When orthorhombic CdLuNO (No. 51) is calculated with HSE06, the theoretical smallest direct gap is 1.803 eV.